{"compound": "trigonal Pd₂AgS₃", "space_group": "P3̄m1, No. 164", "method": "optB88-vdW", "volume [Å³ per atom]": 18.5}
{"compound": "trigonal LiInGeF₆", "space_group": "P312, No. 149", "method": "r²SCAN+SOC", "volume [Å³ per atom]": 15.1}
{"compound": "orthorhombic Pb₃SnS₂Se₂", "space_group": "Cmmm, No. 65", "system": "under an applied pressure of 2 GPa", "method": "r²SCAN+SOC", "volume [Å³ per atom]": 26.4}
{"compound": "tetragonal K₂MgHfTe₄", "space_group": "I4̄2m, No. 121", "method": "PET-OMAD-S (machine-learned potential)", "volume [Å³ per atom]": 33.3}
{"compound": "tetragonal Hg₅SeTe₄", "space_group": "I4̄m2, No. 119", "method": "r2SCAN", "volume [Å³ per atom]": 34.3}
{"compound": "tetragonal ZrRuCoSi₂", "space_group": "I4̄m2, No. 119", "method": "HSE06", "volume [Å³ per atom]": 14.3}
{"compound": "cubic SrCa₃O₄", "space_group": "Pm3̄m, No. 221", "system": "biaxially strained by +2% in the (001) plane", "method": "r²SCAN+D3(BJ)-ATM", "volume [Å³ per atom]": 15.0}
{"compound": "triclinic Mg₂SiGePSb₃", "space_group": "P1, No. 1", "method": "r²SCAN+D3(BJ)", "volume [Å³ per atom]": 27.7}